Simulation summary

- monoclinic La3O3Sn (C2/m): hybrid DFT (HSE06) calculated band gap 0.0 eV